Within PBEsol ΔSCF on r2SCAN+rVV10 geometries, a surface Ir atom (bonded to H and 9 Ir; 1.2 Å below the adsorbate-free surface's top heavy atom; one of 2 alike) beside intact adsorbed Ta(NMe2)5 on Ir(111)-(2×2) with 0.25 ML of O in fcc sites (adsorption density 0.98 nm⁻²) (remark: its lab check passed, but had no case like this; at best metastable, as a reacted form is lower) is found to have a core-level Ir 4f7/2 binding energy (from the Fermi level, calibrated to one measured line) of 60.31 eV and a core-level Ir 4f7/2 binding-energy shift (relative to the substrate's own line) of -0.49 eV.